Calculated properties

HfSrO3 (R3m)
functional: LAK
remark: doubtful
V/N: 14.1 Å³/atom